DFT results

crystal	space group	method	remark	Pugh's ductility index (B/G)	longitudinal wave velocity [km s⁻¹]	shear sound velocity [km s⁻¹]	Debye-averaged speed of sound [km s⁻¹]	Θ$_D$ [K]	κ$_{ph}$,min [W/(m K)]
tetragonal Y$_2$NbIr$_4$Ga$_3$	P$\bar{4}$m2	r2SCAN meta-GGA	metallic, and in good metals electrons carry most of the heat	4.78	4.16	1.68	1.91	215	0.60
hexagonal La$_3$NiPt$_2$Sn$_3$	P$\bar{6}$2m	r2SCAN meta-GGA	metallic, and in good metals electrons carry most of the heat	2.15	3.99	2.14	2.39	248	0.56
cubic copper(I) tetracyanoborate	P$\bar{4}$3m	r2SCAN meta-GGA	-	9.23	6.41	1.97	2.25	267	0.92
Zn2CoF6	C2/c	r2SCAN+U	-	2.74	4.62	2.29	2.57	339	1.0